Simulation summary

We ran harmonic transition-state theory on r²SCAN+rVV10//rev-vdW-DF2 on the reaction AlH3(N(CH3)3)* → AlH2(N(CH3)3)* + H* on Mo(110) precovered with 2.3 acac per nm² (1.75 nm² cell, acac: acetylacetonate) (remark: the same calculation in rev-vdW-DF2 missed its lab check on clean surfaces' barriers; it may split as it lands; the layer has a lower arrangement that the search missed; may be too fast, as any rise to the separated fragments isn't counted) and found that its log10 kf(200 °C) in s⁻¹ is 13.0, its log10 kf(300 °C) in s⁻¹ is 13.1 and its log10 kf(400 °C) in s⁻¹ is 13.1.